Ti6OsGe [Pm-3] by r2SCAN → formation energy -0.39 eV per atom
ZrCoAl [Cmcm] by PBE → formation energy -0.49 eV per atom
anti-CdCl2-type Cs2O [R-3m] by the Bethe-Salpeter equation (on r²SCAN's bands) → binding energy of the lowest singlet exciton by the Bethe-Salpeter equation 0.358 eV, height of the first bright exciton above the lowest singlet 0.000 meV, total oscillator strength of the first bright exciton 0.76 per nm³, best-polarised oscillator strength of the first bright exciton 1.1 per nm³, height of the lowest singlet exciton above the lowest triplet 15.8 meV
Cr5B3 [I4/mcm], compare: mixture by LDA → theoretical band gap in LDA 0.00 eV; vs measured: band gap 0 eV (metallic, no gap)
LiCuH2 [R-3m] by r2SCAN → theoretical band gap 0.73 eV
SrNiSb [P-6m2], wavelength: 633, thickness: 10 by r²SCAN, for the best-conducting or the mean polarisation → energy of the lowest plasmon for the best-conducting or the mean polarisation 12.38 eV, photon energy at which transitions between bands give an ε2 of 1 for the best-conducting or the mean polarisation 0.46 eV
P4S3 [R3m] by r²SCAN+rVV10 with independent particles and HSE06's gap, at long wavelengths → long-wave birefringence by independent particles 0.231, long-wave refractive index by independent particles 2.42
ZrPtSb [F-43m] by r²SCAN, from the optical spectrum → plasma energy of the free electrons 3.58 eV